Simulation summary

Sr₂Ir, thin (110)-oriented layer, ca. 8 Å thick
functional: rev-vdW-DF2
theoretical E_gap: 0.00 eV

Ti2CN (P3m1), Mo substituting for Ti (site 1 of 6), 1 in 24
functional: HSEsol
D(E) averaged from about 0.4 eV below to about 0.4 eV above EF: 0.237 states/eV per atom

UCoP2 (P4/nmm)
functional: PBEsol
lattice constant a: 3.647 Å
c-axis lattice parameter: 9.081 Å
ρ_calc: 9.871 g/cm³
mean nearest-neighbour distance: 2.467 Å
closest atom–atom distance: 2.247 Å

BaSr₃Se₃Te (Immm, orthorhombic)
functional: PET-OMAD-S (machine-learned potential)
shear sound speed (polycrystalline): 2.191 km s⁻¹
ΘD (elastic): 225.9 K

LaAuOS (Cmme, orthorhombic), neutral Arᵢ center, 32-atom supercell
functional: r²SCAN
maximum displacement of a host atom from its unrelaxed position: 1.878 Å

MgHf₄Zr₅ (P4/mmm, tetragonal), (101) surface plane, 9.3 Å slab
functional: r2SCAN+rVV10+SOC
D(E) averaged from about 0.2 eV below to about 0.2 eV above EF: 1.283 states/eV per atom

ordered Sc₀.₇₅Ga₀.₂₅N (P4̄3m, cubic)
functional: HSE06
strong optical absorption onset E_onset at 10 μm⁻¹: 4.434 eV
reflectivity at 589 nm: 16.75 %
index of refraction n for 589 nm light: 2.385
589 nm extinction coefficient: 0.000
index of refraction n for 193 nm light: 2.490
193 nm extinction coefficient: 1.471

CoIn₂ (Fddd, orthorhombic), (010) surface plane, 7.0 Å slab
functional: HSEsol
remark: doubtful
workfunction: 4.09 eV